Calculated properties

Task: estimate the HISS result for Si_db + F (site back-bonded to three Si) near the interface of an Al<sub>2</sub>O<sub>3</sub> film on a Si(001) substrate (distance from interface 2 0.6 Å, within Si, underside (001) face adjoining Al<sub>2</sub>O<sub>3</sub>) (remark: one site in one model; the site was built around H, so may be tight; a lower structure may be missing; not checked against measurements).
Answer: passivation reaction energy (negative if exothermic) exchanging atoms with F2 molecules (Fermi level at mid-gap of Si) -5.22 eV and passivation reaction energy (negative if exothermic) from HF, releasing 1/2 H2 (Fermi level at mid-gap of Si) -2.18 eV

Task: estimate the DLPNO-CCSD(T)/CBS//B3LYP-D4 plus ωB97M-V/SMD solvation result for the conversion of H<sub>2</sub>O<sub>2</sub> and Ge(SiH<sub>3</sub>)<sub>4</sub> to H<sub>2</sub>O and Ge(SiH<sub>3</sub>)<sub>3</sub>(OSiH<sub>3</sub>) in an aqueous medium (1 molar in pure water, molecules treated as undissociated, explicit solvent omitted) (remark: checked against only a few measurements).
Answer: Gibbs energy of reaction at 25 °C -404.0 kJ/mol

Q: What does PBE0-D3(BJ)/SMD//B3LYP-D4 give for the aqueous cleavage of the Si-O bond of SiH(SiH3)2-OH (a cluster model of silicon) by HF2⁻ (3 additional explicit water molecules, 1 M etchant, associative mechanism) (remark: this method missed its lab check; the change with temperature is unreliable)?
A: The log10 of the Eyring rate per bond in s⁻¹ (80 °C, 1 mol/L of etchant) is 2.9.

Task: estimate the RPBE result for a C dangling bond on a top-layer C_Si antisite back-bonded to three C atoms near the polar-face SiO<sub>2</sub>/4H-SiC interface (model 4) (0.9 Å into the 4H-SiC from interface 1, the Si face, (0001), of 4H-SiC against SiO2, total charge 0, reaction: C• + HCl → C-Cl + H) (remark: one path at one site in one model; not checked against measurements).
Answer: energy of the initial state relative to the neutral dangling bond alone and HCl in the gas 1.72 eV, energy of the transition state relative to the neutral dangling bond alone and HCl in the gas 3.12 eV, energy of the final state relative to the neutral dangling bond alone and HCl in the gas 3.07 eV and reaction energy from separated reactants to separated products 2.73 eV